Calculated properties

Q: What does HSE06 give for chalcopyrite copper gallium diselenide (under +1.2% shear between [110] and [001])?
A: The average nearest-neighbour interatomic distance is 2.427 Å, the shortest Cu–X distance (X in the first shell) is 2.436 Å and the d_max from Cu to its first coordination shell is 2.439 Å.

Task: estimate the r2SCAN result for the nickel molybdenum oxide Ni₂Mo₃O₈ [P6₃mc] (biaxially strained by +2% in the (0001) plane, cell otherwise fixed) (remark: doubtful: this method may have relaxed the cell to another structure than the given one).
Answer: average nearest-neighbour interatomic distance 1.980 Å, shortest O–X distance (X in the first shell) 1.882 Å and d_max from O to its first coordination shell 2.202 Å

Q: What does PBEsol give for NdPt₂SiGe [I4mm] (under +2.4% shear between [001] and [100])?
A: The average nearest-neighbour interatomic distance is 2.571 Å, the shortest Si–X distance (X in the first shell) is 2.421 Å and the d_max from Si to its first coordination shell is 2.431 Å.

Task: estimate the r2SCAN result for TaMnIr₆ intermetallic [P4/mmm] (remark: doubtful).
Answer: average nearest-neighbour interatomic distance 2.723 Å

Task: estimate the HSE06 result for Hg₃Be₅S₇Se [P3m1] (biaxially strained by +2.4% in the (101̄0) plane, cell otherwise fixed).
Answer: average nearest-neighbour interatomic distance 2.238 Å, shortest Hg–X distance (X in the first shell) 2.506 Å and d_max from Hg to its first coordination shell 2.550 Å

Task: estimate the r2SCAN result for cobalt digermanide [Cmce] (biaxially strained by +4.5% in the (100) plane, cell otherwise fixed).
Answer: average nearest-neighbour interatomic distance 2.517 Å, shortest Co–X distance (X in the first shell) 2.506 Å and d_max from Co to its first coordination shell 2.541 Å

Task: estimate the HSE06 result for the magnesium mercury beryllium sulfide MgHg₂Be₂S₅ [I4̄m2] (lattice parameters set to MgHg₂Be₂Se₅ values).
Answer: average nearest-neighbour interatomic distance 2.438 Å and average distance from the S site to its first coordination shell 2.446 Å

Task: estimate the r2SCAN result for NbCo₂Cu₃Al₂ intermetallic [P3m1] (lattice parameters set to NbIr₂Cu₃Al₂ values).
Answer: average nearest-neighbour interatomic distance 2.479 Å and average Co-site bond length (11 nearest neighbors) 2.635 Å

Q: What does r2SCAN+D3(BJ) give for SnTeS₄ [P1̄] (biaxially strained by +1% in the (100) plane, cell otherwise fixed)?
A: The average nearest-neighbour interatomic distance is 2.532 Å, the shortest Te–X distance (X in the first shell) is 2.484 Å and the d_max from Te to its first coordination shell is 2.878 Å.

Task: estimate the r2SCAN result for the hafnium silicide Hf₅Si₃ [P6₃/mcm] (lattice parameters set to Ti₅Si₃ values).
Answer: average nearest-neighbour interatomic distance 2.568 Å and average distance from the Hf site to its first coordination shell 2.890 Å

Q: What does r2SCAN give for Mg₄Hf₄Cu₃AgAu₄ [P4̄3m] (lattice parameters set to Mg₄Hf₄Cu₃AgZn₄ values)?
A: The average nearest-neighbour interatomic distance is 2.763 Å and the average Au-site bond length (8 nearest neighbors) is 2.786 Å.

Q: What does r2SCAN give for Sr2GeO2S2 [C2/m] (on the lattice of Sr2SnO2S2)?
A: The average nearest-neighbour interatomic distance is 2.233 Å and the average Ge-site bond length (2 nearest neighbors) is 1.812 Å.

Task: estimate the PBEsol result for the magnesium lead zinc sulfide MgPb₂ZnS₄ [I4̄].
Answer: average nearest-neighbour interatomic distance 2.474 Å, shortest Pb–X distance (X in the first shell) 2.830 Å and d_max from Pb to its first coordination shell 2.848 Å

Q: What does r2SCAN give for InGa2Se4 [P-42m] (+2.4% biaxial strain in the (100) plane, other dimensions held)?
A: The average nearest-neighbour interatomic distance is 2.518 Å, the shortest Se–X distance (X in the first shell) is 2.480 Å and the d_max from Se to its first coordination shell is 2.738 Å.

Q: What does r2SCAN give for MgLaNi4 [F-43m] (+3% biaxial strain in the (001) plane, other dimensions held)?
A: The average nearest-neighbour interatomic distance is 2.643 Å, the shortest Mg–X distance (X in the first shell) is 2.936 Å and the d_max from Mg to its first coordination shell is 3.124 Å.

Task: estimate the r2SCAN result for TaZrCN [R3̄m] (lattice parameters set to TaNbCN values).
Answer: average nearest-neighbour interatomic distance 2.205 Å and average Zr-site bond length (6 nearest neighbors) 2.261 Å

Task: estimate the r2SCAN result for ZnCuAg3 [Cm] (on the lattice of ZnAuAg3).
Answer: average nearest-neighbour interatomic distance 2.746 Å and average Cu-site bond length (12 nearest neighbors) 2.851 Å

Q: What does r2SCAN give for NaAgCdSeS [P3m1] (uniaxially strained by +3% along [11̄00], zero transverse strain)?
A: The average nearest-neighbour interatomic distance is 2.696 Å, the shortest Ag–X distance (X in the first shell) is 2.557 Å and the d_max from Ag to its first coordination shell is 3.205 Å.

Q: What does r2SCAN give for Mo₄GeC₂As [P6̄m2] (lattice parameters set to Cr₄GeC₂As values)?
A: The average nearest-neighbour interatomic distance is 2.194 Å and the average Mo-site bond length (3 nearest neighbors) is 2.073 Å.

Task: estimate the r2SCAN result for Ta7Mo [I4/mmm] (+1.5% biaxial strain in the (001) plane, other dimensions held).
Answer: average nearest-neighbour interatomic distance 2.858 Å, shortest Ta–X distance (X in the first shell) 2.852 Å and d_max from Ta to its first coordination shell 3.362 Å

Q: What does r2SCAN give for K₂BaMnV₂O₈ [P3̄m1] (biaxially strained by +2% in the (112̄0) plane, cell otherwise fixed)?
A: The average nearest-neighbour interatomic distance is 1.964 Å, the shortest V–X distance (X in the first shell) is 1.685 Å and the d_max from V to its first coordination shell is 1.739 Å.

Q: What does PBEsol give for the calcium manganese oxide CaMnO₂ [P4/mmm] (90° spiral magnetic order)?
A: The average nearest-neighbour interatomic distance is 2.048 Å.

Task: estimate the r2SCAN result for Pb2B2SiO7 [P-421m] (on the lattice of Ca2B2SiO7).
Answer: average nearest-neighbour interatomic distance 1.602 Å and average Pb-site bond length (8 nearest neighbors) 2.491 Å

Task: estimate the r2SCAN result for a sheet of osmium rhenium oxide OsReO₆ (under an in-plane biaxial strain of +0.8%).
Answer: average nearest-neighbour interatomic distance 1.822 Å, thickness excluding van der Waals radii 6.157 Å, shortest Re–X distance (X in the first shell) 1.688 Å and d_max from Re to its first coordination shell 2.159 Å